Calculated properties

Calculations on Sc2O (P-3m1) with r²SCAN yield a mean density of states in a window of roughly ±0.2 eV centred on EF of 0.874 states/eV per atom, an average electron speed at the Fermi level of 2.744 10⁵ m/s, a direction-averaged ωp of 3.464 eV, a free-carrier plasma energy in the ab plane of 3.502 eV, an ωp ∥ c of 3.386 eV and a ρ × λ (directional average) of 11.85 10⁻¹⁶ Ω m².

Calculations on Ti4N (Cmmm) with HSE yield a mean density of states in a window of roughly ±0.2 eV centred on EF of 0.300 states/eV per atom.

Calculations on SrFeRhP2 (I-4m2) with HSE yield a mean density of states in a window of roughly ±0.2 eV centred on EF of 0.257 states/eV per atom, a VRH shear modulus G of 59.30 GPa, a VRH Young's modulus of 148.6 GPa, an elastic tensor component C11 of 245.2 GPa, an elastic tensor component C12 of 69.65 GPa and an elastic tensor component C13 of 56.21 GPa.

Calculations on ScTe (P63/mmc) ((0001) biaxial strain, ε = +0.8%) with r²SCAN+SOC yield a mean density of states in a window of roughly ±0.2 eV centred on EF of 0.599 states/eV per atom, an energy relative to the unstrained structure of 0.864 meV per atom and a mean in-plane normal stress in the tension-positive convention of 0.690 GPa.